1. TiNbCAs (P-6m2): DFT (r2SCAN) field gradient Vzz (Ti) 0.24 ×10²¹ V/m², field gradient's asymmetry (Ti) 0.00, quadrupole coupling size (Ti) 1.40 MHz, highest NQR line (Ti) 0.301 MHz, field gradient Vzz (Nb) 0.06 ×10²¹ V/m², field gradient's asymmetry (Nb) 0.00
2. ordered K₀.₅Na₀.₅TlBr₄ (I-4): r2SCAN+rVV10 field gradient Vzz (K) 0.21 ×10²¹ V/m², field gradient's asymmetry (K) 0.00, quadrupole coupling size (K) 0.311 MHz, highest NQR line (K) 0.155 MHz, field gradient Vzz (Na) 0.21 ×10²¹ V/m², field gradient's asymmetry (Na) 0.00
3. V₂Ni₃Pd₂ (C2/m): DFT (r2SCAN) field gradient Vzz (V) 1.17 ×10²¹ V/m², field gradient's asymmetry (V) 0.51, quadrupole coupling size (V) 1.48 MHz, highest NQR line (V) 0.308 MHz, field gradient Vzz (Pd) -2.33 ×10²¹ V/m², field gradient's asymmetry (Pd) 0.93
4. CsK₂RhO₄ (I-42m): DFT (r2SCAN) field gradient Vzz (Cs) -4.99 ×10²¹ V/m², field gradient's asymmetry (Cs) 0.00, quadrupole coupling size (Cs) 0.414 MHz, highest NQR line (Cs) 0.089 MHz, field gradient Vzz (K) 3.92 ×10²¹ V/m², field gradient's asymmetry (K) 0.00
5. CaZn2Si2 (P4/nmm): DFT (r2SCAN) field gradient Vzz (Ca) 1.09 ×10²¹ V/m², field gradient's asymmetry (Ca) 0.00, quadrupole coupling size (Ca) 1.08 MHz, highest NQR line (Ca) 0.231 MHz
6. TmAgS₂ (I4₁md): DFT (r2SCAN) field gradient Vzz (Ag) 5.24 ×10²¹ V/m², field gradient's asymmetry (Ag) 0.49
7. SrLaRh₂N₂ (P-4m2): DFT (r2SCAN) field gradient Vzz (Sr) -3.35 ×10²¹ V/m², field gradient's asymmetry (Sr) 0.00, quadrupole coupling size (Sr) 24.7 MHz, highest NQR line (Sr) 4.12 MHz, field gradient Vzz (La) -5.70 ×10²¹ V/m², field gradient's asymmetry (La) 0.00
8. Zn₂PI (I-42d): r2SCAN+rVV10 field gradient Vzz (I) -7.33 ×10²¹ V/m², field gradient's asymmetry (I) 0.00, quadrupole coupling size (I) 122 MHz, highest NQR line (I) 36.6 MHz
9. PbV6O11 (Cc): r2SCAN+U field gradient Vzz (Pb) -20.7 ×10²¹ V/m², field gradient's asymmetry (Pb) 0.18
10. NaAgPtBr₆ (P-31c): r2SCAN+rVV10 field gradient Vzz (Na) 0.31 ×10²¹ V/m², field gradient's asymmetry (Na) 0.00, quadrupole coupling size (Na) 0.778 MHz, highest NQR line (Na) 0.389 MHz, field gradient Vzz (Ag) -1.23 ×10²¹ V/m², field gradient's asymmetry (Ag) 0.00
11. Tl₂UI₂Br₄ (C2/m): r2SCAN+U field gradient Vzz (Br) 5.12 ×10²¹ V/m², field gradient's asymmetry (Br) 0.15, quadrupole coupling size (Br) 38.2 MHz, highest NQR line (Br) 19.2 MHz
12. TmNiSi₂ (Cmcm): DFT (r2SCAN) field gradient Vzz (Ni) 0.34 ×10²¹ V/m², field gradient's asymmetry (Ni) 0.13, quadrupole coupling size (Ni) 1.34 MHz, highest NQR line (Ni) 0.674 MHz